Calculated properties

We ran PBE+D3 on 3C-GaP and found that its Poisson's ratio (Hill average) is 0.250, its Vickers hardness (empirical estimate) is 7.452 GPa, its longitudinal speed of sound in a polycrystal is 6.091 km/s, its transverse speed of sound in a polycrystal is 3.515 km/s and its elastic Debye temperature is 421.6 K. When GaP (F-43m) is measured, the Poisson's ratio is 0.307 (zincblende), the Knoop hardness is 950 kgf/mm² (25 g load, orientation-dependent), the longitudinal speed of sound is 6.32 km/s (298 K), the transverse speed of sound is 3.75 km/s and the Debye temperature is 456 K (zincblende).
When CuZnAs [F-43m] is calculated with PBEsol, the Poisson's ratio (Hill average) is 0.421, the longitudinal speed of sound in a polycrystal is 4.026 km/s, the transverse speed of sound in a polycrystal is 1.487 km/s and the elastic Debye temperature is 197.8 K.
We ran r²SCAN on titanium platinum silicide (TiPtSi) [No. 216] and found that its Poisson's ratio (Hill average) is 0.311, its longitudinal speed of sound in a polycrystal is 5.633 km/s, its transverse speed of sound in a polycrystal is 2.949 km/s and its elastic Debye temperature is 383.2 K.
We ran r²SCAN on perovskite RbMnF3 [Pm-3m] (remark: not the ground state) and found that its Poisson's ratio (Hill average) is 0.297, its longitudinal speed of sound in a polycrystal is 5.266 km/s, its transverse speed of sound in a polycrystal is 2.829 km/s and its elastic Debye temperature is 380.0 K. As measured, it has a Poisson's ratio of 0.283 (perovskite (cubic), 295 K, Hill average from single-crystal constants, ultrasonic pulse), a longitudinal speed of sound of 5.109 km/s (cubic perovskite, 295 K, Hill average of single-crystal elastic constants, ultrasonic pulse), a transverse speed of sound of 2.811 km/s (perovskite, 300 K, Hill average of measured single-crystal constants, ultrasonic pulse) and a Debye temperature of 375 K (300 K, from elastic constants).